Relaxed structures from a DFT study of randomly placed Pt atoms on Co sites in CoSi2 (Fm-3m); 2.9 per 100 lattice sites, or 9% of the Co sites

They can include metastable forms, forms that only their symmetry keeps from distorting, and reference structures, such as a clean host or a free molecule. Many lattices were held, and may come from another functional. Learned potentials proposed many of the starting structures, and made any amorphous part.

A periodic cell (63 Co, 6 Pt and 138 Si atoms), relaxed in PBEsol with the lattice free:
207
Lattice="5.3474 -8.0426 8.0874 -10.659 -8.0168 -2.6941 7.9684 -8.0043 -10.7097" pbc="T T T"
Si -1.45 -14.607 -12.075
Pt -0.044 -16.037 -10.684
Co -2.713 -13.331 -10.689
Co 2.624 -13.324 -10.671
Co 5.311 -10.661 -10.687
Co 7.939 -8.022 -10.666
Si -4.027 -14.7 -9.353
Si 6.636 -12.007 -9.353
Si -1.446 -17.458 -9.254
Si 1.363 -17.442 -9.268
Si -1.45 -14.6 -9.26
Si 1.358 -14.613 -9.257
Si 3.911 -14.612 -9.278
Si -1.35 -12.014 -9.349
Si 1.292 -11.99 -9.327
Si 3.988 -11.993 -9.338
Si 6.623 -9.353 -9.316
Si 3.975 -9.332 -9.339
Co -0.033 -18.719 -7.984
Co -2.704 -16.031 -7.995
Co 2.63 -16.034 -7.985
Co -5.349 -13.357 -8.04
Co -0.03 -13.342 -7.984
Co 5.315 -13.337 -8.006
Co -2.682 -10.682 -8.037
Co 2.652 -10.676 -8.005
Co 7.956 -10.71 -7.989
Co 5.31 -8.013 -7.991
Si -1.364 -17.362 -6.652
Si 3.905 -17.438 -6.713
Si -4.028 -14.682 -6.684
Si -1.345 -14.713 -6.66
Si 3.914 -14.617 -6.715
Si 6.726 -14.616 -6.726
Si -6.679 -12.025 -6.726
Si -3.994 -12.042 -6.707
Si -1.363 -12.002 -6.676
Si 1.325 -12.016 -6.67
Si 3.976 -11.997 -6.657
Si 9.297 -12.039 -6.659
Si -1.329 -9.36 -6.712
Si 3.991 -9.359 -6.666
Si -4.008 -9.342 -6.727
Si 1.314 -9.335 -6.685
Si 6.625 -9.346 -6.656
Si 3.972 -6.663 -6.684
Si 1.226 -19.982 -6.559
Si 4.055 -19.979 -6.563
Si 1.298 -17.373 -6.636
Si 1.29 -14.683 -6.64
Si 6.644 -12.025 -6.636
Co -2.673 -13.37 -5.354
Co -5.325 -10.707 -5.386
Co -0.009 -10.681 -5.355
Co -2.67 -8.021 -5.396
Co 2.664 -8.016 -5.355
Co 2.636 -18.711 -5.287
Co -0.016 -16.04 -5.321
Pt 5.327 -16.034 -5.3
Co 7.999 -13.36 -5.303
Co 2.644 -13.345 -5.321
Co 5.317 -10.692 -5.316
Si -3.983 -9.37 -4.061
Si -4.073 -6.75 -4.143
Si -1.241 -6.765 -4.125
Si -1.337 -17.391 -3.994
Si 1.299 -17.36 -3.963
Si 9.334 -17.371 -3.957
Si -3.997 -14.714 -4.029
Si -1.349 -14.693 -4.006
Si 1.321 -14.713 -3.99
Si 9.315 -14.705 -3.963
Si -6.657 -12.055 -4.05
Si -4.006 -12.037 -4.038
Si -1.324 -12.045 -4.029
Si 1.314 -12.007 -4.003
Si 4.003 -12.028 -3.983
Si 6.645 -12.015 -3.975
Si -6.607 -9.45 -3.983
Si -1.339 -9.351 -4.045
Si 1.358 -9.377 -4.028
Si 6.649 -9.367 -3.973
Si 3.984 -9.343 -4.001
Si 1.344 -6.668 -4.044
Si 4 -6.694 -4.014
Si 1.342 -4.021 -4.038
Si 1.31 -20.062 -3.95
Si 3.972 -20.036 -3.926
Si 6.647 -20.034 -3.94
Si 3.918 -17.454 -3.87
Si 6.728 -17.445 -3.866
Si 11.898 -14.786 -3.87
Si 3.902 -14.611 -3.892
Si 6.747 -14.632 -3.872
Si 9.308 -12.044 -3.948
Co -2.669 -16.045 -2.681
Co -5.336 -13.371 -2.701
Co 0.003 -13.365 -2.68
Co -8.002 -10.731 -2.692
Co -2.662 -10.697 -2.715
Co 2.673 -10.698 -2.666
Co -5.346 -8.026 -2.708
Co 0.042 -8.034 -2.712
Co 5.319 -8.02 -2.662
Pt -2.666 -5.335 -2.709
Co 2.662 -5.344 -2.699
Co -0.015 -18.714 -2.639
Co 5.322 -18.721 -2.589
Co 2.648 -16.036 -2.622
Co 8.01 -16.048 -2.598
Co 5.329 -13.36 -2.621
Co 10.628 -13.384 -2.59
Co 7.983 -10.697 -2.634
Si -4.005 -14.706 -1.39
Si -1.312 -14.726 -1.365
Si -6.669 -12.063 -1.356
Si -3.992 -12.048 -1.38
Si -1.321 -12.026 -1.365
Si -9.413 -9.458 -1.394
Si -6.614 -9.446 -1.411
Si -4.058 -9.437 -1.433
Si -1.233 -9.449 -1.437
Si -1.153 -6.684 -1.356
Si 1.375 -6.688 -1.351
Si -6.626 -6.606 -1.387
Si 1.341 -4.021 -1.368
Si 1.307 -20.036 -1.279
Si -1.346 -17.37 -1.335
Si 1.341 -17.401 -1.305
Si 3.984 -17.368 -1.27
Si 6.674 -17.388 -1.258
Si 1.324 -14.686 -1.319
Si 4.01 -14.72 -1.289
Si 6.657 -14.704 -1.276
Si 9.328 -14.729 -1.251
Si 1.354 -12.052 -1.339
Si 3.99 -12.023 -1.314
Si 6.673 -12.042 -1.292
Si 9.302 -12.025 -1.279
Si 1.355 -9.359 -1.344
Si 4.009 -9.369 -1.331
Si 6.647 -9.352 -1.322
Si -4.143 -6.684 -1.328
Si 3.993 -6.678 -1.35
Si -4.067 -3.92 -1.251
Si -1.252 -3.933 -1.254
Si 1.258 -1.417 -1.264
Si 11.955 -14.706 -1.235
Co -2.642 -13.363 -0.058
Co 0.015 -16.05 0.001
Co 5.338 -16.05 0.048
Co 2.676 -13.374 0.024
Co -5.331 -10.714 -0.012
Co 0.031 -10.712 -0.008
Co 5.331 -10.701 0.013
Pt -2.643 -8.041 0.02
Co 2.67 -8.02 -0.017
Co 0.037 -5.337 0.01
Co 7.997 -13.382 0.051
Si -3.986 -14.715 1.15
Si -1.253 -14.629 1.246
Si -3.905 -11.982 1.249
Si -1.236 -17.484 1.269
Si 1.357 -14.72 1.343
Si -6.745 -11.983 1.27
Si -1.311 -12.044 1.323
Si 1.352 -12.031 1.339
Si 4.014 -12.044 1.347
Si 1.367 -9.36 1.328
Si 3.991 -9.361 1.318
Si 6.676 -9.382 1.335
Si 1.359 -6.696 1.335
Si 3.997 -6.694 1.323
Si 4.002 -14.705 1.358
Si 6.685 -14.731 1.383
Si 9.338 -12.061 1.383
Si 6.66 -12.036 1.352
Si -4.058 -9.438 1.428
Si -1.221 -9.443 1.423
Si -1.229 -6.609 1.429
Si 1.339 -4.031 1.371
Co 5.317 -8.044 2.649
Pt -2.652 -16.058 2.686
Pt -5.327 -13.375 2.7
Co 0.002 -13.364 2.678
Co 5.354 -13.38 2.69
Co -2.641 -10.723 2.701
Co 2.679 -10.68 2.675
Co 8 -10.721 2.69
Co 0.05 -8.025 2.701
Co 2.656 -5.367 2.69
Si 4.081 -11.962 3.946
Si 6.586 -9.446 3.942
Si 1.284 -11.958 3.954
Si -1.231 -9.434 3.982
Si 4.003 -9.369 4.041
Si 3.925 -6.777 3.953
Si -1.262 -14.631 4.114
Si -1.318 -12.041 4.058
Si 1.359 -9.362 4.053
Si 1.354 -6.697 4.064
Si -3.992 -14.723 4.226
Co -2.645 -13.353 5.437
Co 0.021 -10.706 5.405
Co 5.34 -10.704 5.389
Co 2.676 -8.045 5.399
Si 3.997 -9.371 6.741

A periodic cell (63 Co, 6 Pt and 138 Si atoms), relaxed in PBEsol with the lattice free:
207
Lattice="8.0357 8.0455 -5.3549 -10.6929 8.0293 -2.6698 -0.0043 8.0224 13.3461" pbc="T T T"
Si -1.258 14.833 -6.769
Pt -2.646 13.395 -5.353
Co 0.02 10.692 -5.328
Si 6.609 6.806 -4.095
Si -3.894 9.4 -4.06
Si -6.771 11.988 -4.051
Si 4.01 6.715 -4.012
Si -1.294 9.347 -3.992
Si 1.361 9.366 -3.986
Si 4.006 9.403 -4.004
Si 6.699 9.412 -4.004
Si -3.985 11.899 -3.971
Si 1.362 12.054 -3.984
Si 4.027 12.051 -3.98
Si 1.366 14.745 -3.983
Si -3.996 14.925 -4.003
Si -1.231 11.969 -3.911
Si -1.242 14.828 -3.91
Co 2.667 5.38 -2.657
Pt -5.337 8.02 -2.656
Co 0.022 8.029 -2.656
Co 5.337 8.091 -2.683
Co -8.063 10.714 -2.654
Co 2.677 10.722 -2.666
Co 0.029 13.401 -2.651
Co -2.643 16.127 -2.651
Co -2.62 10.682 -2.63
Pt -5.351 13.408 -2.64
Si 3.928 6.812 -1.404
Si -1.327 4.013 -1.318
Si 1.311 4.029 -1.319
Si -1.313 6.7 -1.329
Si 1.327 6.702 -1.311
Si -1.297 9.349 -1.306
Si -9.386 9.383 -1.313
Si 1.34 9.391 -1.332
Si 4.003 9.407 -1.326
Si 6.693 9.433 -1.336
Si -1.298 12.065 -1.313
Si 1.353 12.053 -1.325
Si 4.021 12.064 -1.342
Si -1.309 14.742 -1.326
Si 1.37 14.74 -1.336
Si -3.903 14.834 -1.253
Si -4.016 17.438 -1.343
Si -1.302 17.435 -1.338
Si -3.929 4.08 -1.247
Si -6.753 6.621 -1.23
Si -3.914 6.621 -1.232
Si -6.761 9.444 -1.242
Si -3.916 9.424 -1.225
Si -6.772 11.988 -1.241
Si -3.913 11.983 -1.241
Co -0.014 0.024 -0.006
Co -2.665 2.682 0.028
Co -0.005 5.359 0.012
Co -8.023 8.049 0.03
Co -2.645 8.021 0.04
Co 2.652 8.067 0.009
Co -5.339 10.712 0.034
Co 0.011 10.721 0.006
Co 5.348 10.729 -0.007
Co -2.643 13.401 0.008
Co 2.69 13.393 -0.016
Co -5.344 16.084 0
Co 0.027 16.077 -0.023
Co -2.667 18.754 -0.029
Co -5.343 5.351 0.05
Si 1.319 6.703 1.335
Si -9.358 9.401 1.349
Si -1.321 9.381 1.34
Si 1.324 9.383 1.337
Si 4.017 9.399 1.316
Si -1.325 12.049 1.338
Si -9.365 12.053 1.349
Si -6.69 12.051 1.347
Si -3.989 12.054 1.344
Si 1.354 12.059 1.314
Si 4.013 12.061 1.317
Si 6.689 12.064 1.315
Si -6.671 14.718 1.317
Si -4.011 14.727 1.321
Si -1.295 14.734 1.315
Si 1.349 14.723 1.305
Si 4.03 14.73 1.296
Si -3.987 17.41 1.293
Si -1.328 17.404 1.291
Si 1.36 17.41 1.287
Si -1.339 20.078 1.301
Si -1.337 4.027 1.352
Si 1.306 4.032 1.352
Si -4 6.697 1.373
Si -1.335 6.68 1.358
Si 3.908 6.795 1.419
Si -6.673 9.373 1.367
Si -4.004 9.361 1.363
Co 2.676 10.72 2.646
Co -5.34 13.371 2.645
Co 0.023 13.387 2.644
Co 5.352 13.398 2.638
Co -2.641 16.057 2.62
Co 2.693 16.058 2.612
Co 0 18.738 2.617
Co -2.669 21.417 2.644
Co -0.006 2.692 2.688
Co -2.676 5.349 2.686
Co 2.647 5.361 2.687
Co -5.34 8.033 2.683
Co -0.007 8.031 2.664
Co -8.015 10.717 2.674
Co -2.666 10.708 2.66
Si -6.681 17.403 3.798
Si 4.002 9.382 3.95
Si -6.78 14.624 3.901
Si -3.898 14.63 3.892
Si 1.274 17.317 3.885
Si -3.922 17.473 3.871
Si -1.35 4.022 4.014
Si -4.013 6.685 4.011
Si -1.338 6.694 4
Si 1.302 6.683 3.995
Si -6.682 9.366 4
Si -3.999 9.369 3.995
Si -1.344 9.364 3.988
Si 1.339 9.374 3.96
Si -9.376 12.034 3.992
Si -6.674 12.032 3.996
Si -4.007 12.025 3.987
Si -1.314 12.038 3.967
Si 1.344 12.046 3.968
Si 4.013 12.063 3.952
Si 6.697 12.068 3.958
Si -1.311 14.714 3.973
Si 1.357 14.724 3.96
Si 4.021 14.726 3.968
Si 6.688 14.722 3.973
Si -1.318 17.39 3.964
Si -3.995 20.093 3.962
Si -1.336 20.075 3.959
Co -0.019 5.349 5.339
Co -2.674 8.027 5.321
Co 2.652 8.012 5.284
Co -5.341 10.701 5.32
Co 0 10.701 5.295
Co 5.366 10.736 5.269
Co -8.046 13.36 5.319
Co -2.638 13.353 5.304
Co 2.678 13.411 5.29
Pt -5.327 16.034 5.301
Co 0.007 16.047 5.303
Co 5.368 16.059 5.313
Co -2.656 18.726 5.291
Pt 2.691 18.729 5.321
Co 0.005 21.408 5.316
Si 1.246 9.276 6.571
Si -4.011 9.36 6.639
Si -1.341 9.362 6.641
Si -6.689 12.014 6.633
Si -3.997 12.017 6.63
Si 1.26 12.133 6.557
Si 4.088 12.135 6.555
Si -9.391 14.692 6.65
Si -1.309 14.71 6.634
Si 4.012 14.733 6.64
Si 6.697 14.734 6.639
Si -1.312 17.38 6.643
Si -4.069 20.004 6.563
Si -1.255 19.978 6.577
Si -1.359 6.684 6.66
Si 1.314 6.674 6.657
Si -1.326 12.03 6.65
Si -6.776 14.63 6.714
Si -3.903 14.627 6.708
Si 1.351 14.722 6.654
Si 1.275 17.306 6.74
Si -3.914 17.449 6.719
Si 4.106 17.318 6.751
Si -6.693 17.365 6.813
Si 1.291 20.136 6.755
Co -0.022 8.009 7.988
Co -2.65 10.696 7.971
Pt 2.659 10.72 7.992
Co -5.338 13.359 7.971
Co -0.005 13.395 7.989
Co 5.352 13.403 7.98
Co -8.068 16.028 8.021
Co -2.622 16.048 7.99
Co 2.684 16.042 8.012
Co -5.342 18.722 8.016
Si -3.929 9.276 9.237
Si -6.76 12.084 9.246
Si -1.343 9.361 9.331
Si -1.332 12.038 9.322
Si -3.924 12.087 9.255
Si -6.756 14.635 9.272
Si -3.92 14.645 9.266
Si -9.397 14.703 9.344
Si -1.304 14.718 9.35
Si 1.336 14.731 9.335
Si -6.788 17.447 9.315
Si 1.235 9.283 9.409
Si 1.249 12.131 9.421
Si 4.079 12.144 9.406
Co -0.026 10.708 10.683
Co -2.645 13.375 10.678
Si -1.346 9.373 12.009
Si 1.3 9.369 12.024

A periodic cell (63 Co, 6 Pt and 138 Si atoms), relaxed in PBEsol with the lattice free:
207
Lattice="10.6881 -2.6867 8.0293 2.6603 13.3581 -0.0093 -5.3525 2.6687 13.3877" pbc="T T T"
Si 1.245 1.441 1.246
Si 3.911 11.928 1.237
Si 1.328 4.021 1.329
Si 1.332 6.678 1.334
Si 1.329 9.315 1.331
Pt 2.648 0.026 2.663
Co -0.024 2.702 2.681
Co 2.658 5.334 2.666
Co 5.316 7.986 2.658
Co 2.645 10.657 2.654
Si -1.349 1.348 4.012
Si 1.327 4.026 4.001
Si 4.001 4.009 3.987
Si 6.656 6.641 3.981
Si 1.318 6.675 3.991
Si 3.987 6.661 3.993
Si 6.581 9.249 4.047
Si 1.308 9.34 4.001
Si 3.97 9.322 3.983
Si 1.311 12.001 4.008
Si 1.235 1.426 4.086
Si 4.097 1.427 4.09
Si 3.895 11.937 4.07
Si 6.67 12.039 4.162
Co 5.335 5.313 5.326
Co -0.015 5.361 5.333
Co 2.639 8.003 5.325
Co 8.015 7.968 5.344
Co 5.368 0.035 5.386
Co 2.677 2.686 5.352
Co -0.007 10.672 5.354
Co 5.302 10.677 5.351
Co 2.635 13.343 5.351
Si 6.672 9.332 6.55
Si -1.443 1.251 6.615
Si 1.407 1.262 6.626
Si -1.431 4.102 6.606
Si 1.393 4.089 6.605
Si 3.915 6.589 6.588
Si 6.747 6.563 6.615
Si 3.893 9.404 6.618
Si 6.784 -1.239 6.656
Si 9.365 1.341 6.686
Si 4.013 1.357 6.718
Si 6.703 1.361 6.716
Si 4.019 3.999 6.698
Si 6.677 3.984 6.685
Si 9.356 3.979 6.697
Si 9.364 6.63 6.708
Si -1.345 6.69 6.691
Si 1.312 6.686 6.685
Si 9.442 9.247 6.651
Si 1.307 9.337 6.687
Si 1.305 12.006 6.695
Si 3.967 12.017 6.709
Si 6.598 12.097 6.654
Co 10.674 -2.681 8.022
Co 2.665 -0.002 8.044
Pt -0.028 2.675 8.03
Co 5.343 2.674 8.036
Co 10.694 2.662 8.029
Co 2.659 5.338 8.027
Co 8.022 5.306 8.033
Co -0.005 8.002 8.024
Pt 5.316 7.975 8.047
Co 10.7 7.966 8.033
Co 2.636 10.687 8.034
Pt 8.04 10.685 8.049
Co -0.051 13.339 8.025
Co 8.052 0.033 8.051
Si 9.355 -1.347 9.373
Si -1.437 1.249 9.439
Si 4.023 1.349 9.375
Si 6.683 1.352 9.374
Si 9.358 1.36 9.379
Si 4.016 3.995 9.365
Si 6.676 3.987 9.376
Si 9.35 3.979 9.367
Si -1.435 4.1 9.448
Si 9.357 6.641 9.372
Si -1.348 6.697 9.366
Si 1.309 6.686 9.362
Si -1.347 9.329 9.359
Si 1.304 9.334 9.367
Si 12.017 9.336 9.362
Si -1.352 12.005 9.363
Si 1.298 12.003 9.358
Si 3.977 12.013 9.361
Si 6.782 -1.242 9.467
Si 1.402 1.268 9.452
Si 1.399 4.084 9.453
Si 3.91 6.58 9.473
Si 6.761 6.569 9.465
Si 9.437 9.234 9.467
Si 3.898 9.417 9.454
Si 6.59 12.099 9.458
Si 6.679 9.328 9.553
Co 5.351 0.018 10.72
Co -2.704 2.678 10.713
Co 2.686 2.678 10.712
Co 8.006 2.674 10.713
Co 5.337 5.309 10.729
Co 10.676 5.314 10.697
Co -0.014 5.365 10.715
Co -2.683 8.015 10.699
Co 2.635 7.998 10.724
Co -0.028 10.664 10.69
Co 5.318 10.687 10.738
Co 10.701 10.672 10.715
Co 2.642 13.341 10.699
Co 8.031 7.972 10.754
Si -1.35 1.335 12.01
Si 1.334 1.337 12.022
Si 9.331 1.334 12.033
Si 4.023 1.354 12.044
Si -4.025 4.013 12.035
Si -1.355 4.021 12.031
Si 1.34 4.022 12.037
Si 9.339 4.003 12.04
Si -1.354 6.69 12.039
Si -1.352 9.338 12.039
Si 1.292 9.328 12.03
Si 3.994 9.32 12.043
Si -1.363 11.99 12.024
Si 1.309 11.996 12.006
Si 3.977 12.02 12.013
Si 6.685 12.018 12.039
Si 9.337 12.01 12.038
Si -1.363 14.699 12.026
Si 6.673 1.347 12.053
Si 4.006 3.996 12.065
Si 6.677 3.991 12.059
Si 6.675 6.642 12.067
Si 9.356 6.638 12.062
Si 1.316 6.675 12.064
Si 3.994 6.659 12.052
Si 6.668 9.332 12.07
Si 9.36 9.335 12.062
Co 0.007 2.691 13.33
Co 2.633 10.648 13.342
Co -0.039 13.329 13.33
Co 5.35 13.376 13.335
Co 7.991 -0.006 13.371
Co 5.343 2.673 13.399
Co 2.666 5.337 13.384
Co 8.011 5.32 13.393
Co -2.689 5.365 13.363
Co -0.026 8.005 13.385
Co 5.335 7.975 13.369
Co -2.686 10.662 13.376
Co 8.024 10.672 13.365
Si 4.004 12.001 14.525
Si 1.309 14.698 14.52
Si 1.419 1.428 14.622
Si -1.266 4.094 14.622
Si 3.91 9.244 14.63
Si 6.767 9.233 14.636
Si 1.223 11.918 14.614
Si 6.753 12.103 14.625
Si 4.017 1.347 14.724
Si 6.67 1.336 14.723
Si 1.343 4.015 14.716
Si 4.008 4.011 14.721
Si 6.668 4.006 14.729
Si 4.001 6.649 14.724
Si 6.668 6.64 14.722
Si 9.351 6.649 14.717
Si -1.354 6.687 14.719
Si 1.321 6.669 14.706
Si -1.369 9.327 14.709
Si 1.305 9.318 14.713
Si 9.344 9.315 14.715
Si -1.371 11.994 14.703
Si 9.334 12.014 14.718
Co 0.003 5.344 16.043
Co 2.649 7.984 16.049
Pt 5.365 10.649 16.042
Pt 2.659 13.355 16.04
Co 5.353 0.01 16.06
Co 2.677 2.682 16.059
Co 7.995 2.686 16.06
Co 5.332 5.337 16.061
Co 8.021 7.962 16.054
Si 4.022 1.348 17.396
Si 6.666 1.342 17.397
Si 1.345 4.025 17.392
Si 4.01 4.008 17.403
Si 6.664 4.003 17.397
Si 3.996 6.649 17.395
Si 6.67 6.644 17.397
Si 1.33 6.658 17.392
Si 9.325 12.006 17.387
Si 1.422 1.421 17.48
Si 3.931 9.23 17.466
Si 6.753 9.229 17.48
Si 4.014 12.011 17.545
Si 6.756 12.097 17.476
Co 5.339 2.674 18.737
Co 2.668 5.336 18.739
Co 8.008 10.661 18.741
Co 5.337 7.969 18.751
Co 5.363 13.369 18.762
Si 4.027 1.352 20.095
Si 6.67 4.008 20.067
Si 6.673 6.645 20.076
Si 6.677 9.316 20.085
Si 6.68 11.992 20.091
